Computed values

## Nb2B3 (space group Cmcm), (101) surface
r²SCAN results
surface energy: 2.7 J/m²

## (001) MgRu surface (space group P4/nmm, tetragonal)
r²SCAN results
surface energy: 0.7 J/m²

## (111) NiPtAl2 surface (space group Fm-3m, cubic), treated as non-magnetic
r²SCAN results
work function: 4.4 eV

## (01-12) Nb2Re surface (space group P-3m1, trigonal)
r²SCAN results
surface energy: 2.8 J/m²

## (013) YPd4Cu6Au2 surface (space group Immm, orthorhombic)
r²SCAN results
work function: 4.5 eV

## Co3Ir (space group R-3m, rhombohedral)
r²SCAN results
largest atomic moment: 2.03 μB
magnetisation: 0.00 T
size of the spin polarisation at Fermi level: 0.00 %
lead of parallel spins over the best other order: -6 meV per magnetic atom

## (11-21) β-V2N surface (space group P-31m, trigonal)
r²SCAN results
surface energy: 2.4 J/m²

## (10-1) Sc5Hf2B13 surface (space group Pm, monoclinic)
r²SCAN results
surface energy: 2.5 J/m²